DFT results

Crystal & Symmetry & Case & Method & Surface energy [J/m2] \\
\hline
HfTi$_2$ & P6/mmm, #191 & (30$\bar{3}$1) surface & r²SCAN & 2.16 \\